Computed values

Formula; Space group; Theory; Remark; ΔE_f [eV atom⁻¹]; experiment
Mg2SnGeAs4; I-4; TM; -; -0.27; -
TaVGe2Si2; Amm2, No. 38; DFT (PBEsol); -; -0.33; -
Mo2Ge; P-31m; HSE06 hybrid DFT; -; 0.45; -
ordered In0.5Al0.5As0.25P0.75; P3m1, No. 156; PBEsol+SOC; -; -0.34; -
LaPt2Mg2; P4/mmm, No. 123; MACE-MPA-0 (machine-learned potential); -; -0.86; -
ordered ZnSe0.375Te0.625; P3m1, No. 156; BLYP; doubtful: it includes the strain energy of another functional's geometry; -0.58; -
Ta3TiCN3; Pm, No. 6; DFT (PBEsol); -; -1.11; -
Sc6BiAs2Se3; C2/m; r2SCAN+SOC; -; -1.60; -
PbCu2O3; Cmmm, No. 65; DFT-LDA; doubtful: it includes the strain energy of another functional's geometry; -0.83; -
Sr2CdO3; I4/mmm; HSE06 hybrid DFT; -; -2.20; -
In4PbGe3Te4; Cm, No. 8; rVV10; -; -0.13; -
AgSeO3; P21/m, No. 11; r2SCAN meta-GGA; -; -0.45; -
KAcSeTe; R3m; PET-OMat-S (machine-learned potential); -; -1.65; -
Y2Cu3Si; R-3m; DFT (PBEsol); -; -0.37; -
ZrPd2Mg; P63/mmc, No. 194; GAM; -; -0.36; -
BaSr2Ca3Mg6; C2/m, No. 12; r2SCAN meta-GGA; -; -0.04; -
Y2SSe2; Immm, No. 71; DFT-LDA; -; -2.02; -
CuGaI4; I-4; N12; doubtful: it relaxed to a cell whose proportions differ from the given one's by over 8%; -0.44; -
ScSbO4; P21/c; r2SCAN+D3(BJ); -; -2.61; -
RaSrBr4; R-3m, No. 166; PET-MAD-S 1.6+D3(BJ) (machine-learned potential); -; -2.61; -
In2Ga2As3Sb; P3m1; rev-vdW-DF2; -; -0.14; -
Nb2SiC; P63/mmc; HSE06 hybrid DFT; doubtful: it includes the strain energy of another functional's geometry; -0.69; -
Ti5Co; Cmmm, No. 65; HSE06 hybrid DFT; -; 0.00; -
Ba3MgZn2Cu6; C2/m; DFT-LDA; -; -0.03; -
SnPbScI7; Cm, No. 8; rev-vdW-DF2; -; -1.20; -
MnS2; P-3m1, No. 164; RPA@PBEsol; doubtful: it includes the strain energy of another functional's geometry; -0.73; MnS2 (hauerite, Pa-3): formation enthalpy = -223.8 kJ/mol, or -0.7732 eV/atom (298 K)
ordered AgIn0.5Ga0.5O2; P-3m1, No. 164; MACE-MPA-0 (machine-learned potential); -; -1.24; -
MgYCo4; F-43m, No. 216; HSE06 hybrid DFT; doubtful; -0.17; -
ordered Hf0.5Zr0.5NbGe; I4mm, No. 107; DFT (PBEsol); -; -0.72; -
CaTl2GeSe4; I-42m, No. 121; BEEF-vdW; -; -0.78; -
NiPd3In4; Im-3m, No. 229; DFT (PBEsol); -; -0.41; -
ordered Ga0.75Al0.25P0.75Sb0.25; Amm2, No. 38; DFT (PBEsol); -; -0.29; -